DFT results

According to DFT-PBEsol, the (11-20) surface plane of RuCoNi (space group #156) (6.5 Å film) has a vacuum work function of 4.6 eV. According to DFT-PBE, NiCu2Al4 (space group #160) has a length of lattice vector a of 2.757 Å, a c-axis lattice parameter of 45.11 Å, a density of 4.926 g/cm³, an average nearest-neighbor distance of 2.581 Å and a smallest interatomic separation of 2.441 Å. According to SevenNet-0 (machine-learned potential), the (11-20) surface plane of MgCdZnO3 (space group #156) (7.9 Å film) has a surface energy of 1.3 J m-2. At the MACE-MPA-0 (machine-learned potential) level, C substituting for P (site 5 of 6) in In4Ga3P6As (space group Cm) (1 in 12) shows a ΔE_sub of 2.7 eV. According to DFT-PBEsol, BaPbSO6 (space group F-43m) has an atomic volume of 15 Å3/atom. According to PBE+D3(BJ), a neutral Ga-on-S antisite in Ga4TeSe2S (space group P3m1) (32-atom cell, from the pure elements) has a defect formation energy of 2.9 eV. At the DFT-PBEsol level, a (001) film of CaSi (about 10 Å thick, with Sr for the outermost Ca) shows an average nearest-neighbor distance of 2.736 Å, a z_max − z_min of the atomic positions of 8.574 Å and a nearest-neighbor distance between a substituted site and the rest of the film of 3.130 Å. According to PW91, MgEu (space group #221) has a net magnetic moment μ of 3.6 μB/atom. According to DFT-PBE, Ta substituting for Zr in Zr2Si (space group I4/mcm) (25% Ta) has an electronic density of states near the Fermi level (within about 0.4 eV) of 0.475 states/eV per atom. According to DFT (r2SCAN), the (100) surface plane of HfZr5Au2Ag (space group #42) (6.9 Å film) has a vacuum work function of 3.8 eV. At the DFT-PBEsol level, a neutral Se vacancy in a sheet of Al2TeSe (36-atom cell) (remark: doubtful) shows an EA of 4.3 eV. At the DFT-PBEsol level, TaMoN2 (space group P-3m1) shows a ΔEf of -0.9 eV/atom. At the DFT (r2SCAN) level, N substituting for O in α-Ga2O3 (space group R-3c) (4.17% N) shows a total magnetic moment per cell of 1 μ_B and a maximum spin magnetic moment on a single atom of 0.604 μ_B. At the SevenNet-0 (machine-learned potential) level, the (110) surface plane of Fe2PtPd (space group #47) (4.3 Å film) shows a surface energy of 1.3 J m-2. According to HSE06@PBE, ordered WS0.5Se1.5 (space group #12) has a calculated E_gap of 1.4 eV. According to DFT-PBE, a neutral Li interstitial in Zn2SSe (space group P-4m2) (32-atom cell) has a maximum atomic displacement in the host lattice of 0.105 Å.